{"compound": "gallium dangling bond back-bonded to three nitrogen atoms near the interface of SiO2 with the (1-100) surface of GaN", "system": "0.7 Å into the GaN from interface 2, total charge +1, reaction: Ga-H + H on an anion → bare Ga + H2", "method": "HSE06", "remark": "one path at one site in one model; not checked against measurements", "transition-state energy relative to an isolated neutral dangling bond, gas-phase H2 and a hole at the valence-band maximum of GaN [eV]": -2.53, "final-state energy relative to the isolated neutral dangling bond, gas-phase H2 and a hole at the GaN VBM [eV]": -2.83}